Simulation summary

| crystal | symmetry | theory | density [g/cm3] | energy of cohesion [eV atom⁻¹] | DOS at EF [per eV per atom] |
|---|---|---|---|---|---|
| Cu2SeS | No. 156 | r²SCAN | 5.45 | 3.54 | 0.309 |